- B2NP (Pmn21), (100) surface, film thickness 4.3 Å: GW (G0W0@PBEsol) theoretical direct band gap 2.358 eV
- W2C (P-31m), Mo substituting for W, 1 in 18: WC density of states within about 0.4 eV of the Fermi energy 0.560 states/eV per atom
- ordered Ga0.5Al0.5Sb (R3m), neutral copper interstitial defect, relative to the pure elements, supercell of 32 atoms: LDA E_form 1.50 eV
- Pt3Ti4 (R-3), neutral vacancy on the titanium sublattice (site 2 of 3), 28-atom simulation cell, Ti-rich chemical potentials: r²SCAN E_form 1.53 eV